First-principles data

formula	space group	functional	result
YRhSi2	Cmcm, No. 63	r2SCAN	n(Y 4d) per atom summed over filled states 2.1; yttrium 4d band centre (filled states only, Fermi level at zero) -2.61 eV; n(Rh 4d) per atom summed over filled states 8.4; rhodium 4d band centre (filled states only, Fermi level at zero) -3.36 eV; n(Si 3p) per atom summed over filled states 2.8; silicon 3p band centre (filled states only, Fermi level at zero) -3.63 eV
C14H12N4O4	P-1	r²SCAN+rVV10 shifted to the HSE06 gap	long-wavelength index of refraction 1.84; ε_inf 3.39; refractive index at 589 nm 2.00; optical birefringence (λ → ∞) 0.586; birefringence at a wavelength of 589 nm 0.882; optical absorption edge at 1 μm⁻¹ (direct transitions only) 2.55 eV